First-principles data

Within r2SCAN ΔSCF, an O atom (neighbours Zn at 1.95 Å (which has 4 O), Zn at 2.02 Å (4 O), In at 2.10 Å (6 O), In at 2.19 Å (4 O); 3.03 Å from the defect) at interstitial H (charge -1; as H on metal; nearest metals Zn at 1.7 Å, In at 1.9 Å, Zn at 2.7 Å, Ga at 2.9 Å and Zn at 3.4 Å) in amorphous mixed oxide of indium, gallium and zinc in the atomic proportions 1:1:2 (remark: not checked against measurements; a learned potential made the glass; usually not the lowest form at this charge; includes a lasting rearrangement of the glass; without the cell's charged background, about 0.2 eV higher per unit of positive charge) is found to have a core-level O 1s binding-energy shift (relative to its element's mean in the defect-free film) of -0.32 eV.
A complex of the H interstitial and a substitutional P impurity at the Si site in α-quartz silica [P3_221] (charge 0) was studied in DFT (r2SCAN), where its Bader charge of O (one atom 4.9 Å from the defect's centre) equals -1.62 e.
An In atom (neighbours O at 2.07, 2.10, 2.13, 2.21 and 2.23 Å; nearest metal Ga at 3.09 Å) in amorphous InGaZnO4 with a low mass density of 5.53 g cm⁻³ (defect-free, quenched sample 4) was studied in HSE06 ΔSCF on r2SCAN geometries (remark: not checked against measurements; a learned potential made the glass), where its core-level In 3d binding-energy shift (relative to its element's mean in the defect-free film) equals -0.06 eV.
Within r2SCAN+rVV10, the reaction P-O + H2 → P-H + H-O of one molecule with one P-O bond in B/P co-doped amorphous silica (3 B and 2 P per 14 Si, Si28B6P4O75 supercell) (at one 1.57 Å bond picked as typical, with the attacked P bonded to 4 O, and the leaving O to 1 P and 1 Si at an angle of 128° to the bond, with the molecule beside it, before it reacts) (remark: the glass is a bond-switching model) is found to have a Bader charge of the attacked P of 3.76 e, a Bader charge of the leaving O of -1.60 e, a Bader charge of the molecule's attacking H of -0.02 e and a Bader charge of the transferred H of 0.03 e.
the gas-phase dissociation GeMe2(SiH3)⁺ → GeMe2⁺ + SiH3 was studied in ωB97M-V//ωB97X-D3(BJ) (remark: not checked against measurements), where its dissociation energy at 0 K equals 3.26 eV.
Within ωB97M-V//ωB97X-D3(BJ), gaseous PH(OSiMe3) (name: hydrido(trimethylsiloxo)phosphorus) (remark: not checked against measurements) is found to have an adiabatic ionization energy of 7.33 eV.
Within RPBE//rev-vdW-DF2, SiH3N(CH3)2(ads) → SiH2N(CH3)2(ads) + H(ads) on the Mo(110) surface (remark: not checked against measurements) is found to have a reaction energy (each species adsorbed separately) of -0.29 eV.
Within HSE06 ΔSCF on r2SCAN geometries, an O atom (neighbours Zn at 1.97 Å (which has 5 O), In at 2.10 Å (5 O), In at 2.18 Å (5 O), In at 2.27 Å (5 O); 2.55 Å from the defect) at an O vacancy holding one H (charge +1; as H on metal; the missing O was bonded to 4 In; nearest metals In at 2.1 Å, In at 2.3 Å, In at 2.3 Å, In at 2.5 Å and Ga at 3.5 Å) in amorphous mixed oxide of indium, gallium and zinc in the atomic proportions 3:1:2 (remark: not checked against measurements; a learned potential made the glass; without the cell's charged background, about 0.2 eV higher per unit of positive charge) is found to have a core-level O 1s binding-energy shift (relative to its element's mean in the defect-free film) of 0.15 eV.
an isolated Sb atom adsorbed on a bare, distorted cubic TaN(100) slab (unreacted with the surface) was studied in RPBE (remark: the same calculation in r2SCAN+rVV10 missed its lab check; a soft, vacancy-free slab, unlike the real crystal), where its binding energy against the free atom (positive if bound) equals 2.20 eV.
Within ωB97M-V/C-PCM//B3LYP-D4 with no outer waters and a literature proton hydration energy, the loss of H⁺ from [PO2(OH)2]⁻ to give [PO3(OH)]²⁻ in aqueous solution (remark: the same calculation in ωB97M-V/SMD missed its lab check) is found to have a pKa at 25 °C of 16.7.
A substitutional Mo impurity at the Hf site in m-hafnium oxide (charge 0, spin 1, about C1 symmetry, nucleus: Hf with 7 O at 2.04 to 2.24 Å, 3.41 Å from the atom with the most spin) was studied in DD-PBE0 on HSE06 geometries (remark: hardly checked against measurements for such a metal; the isotropic part lacks core polarization), where its isotropic ¹⁷⁷Hf hyperfine coupling a equals 5.19 MHz and its axial ¹⁷⁷Hf hyperfine coupling b (A∥ = a + 2b) equals 0.26 MHz.
Within DFT (r2SCAN), ScRu3C [Pm-3m] (remark: not checked against measurements) is found to have a share of the projected density of states at the Fermi level (C p orbitals) of 2 %.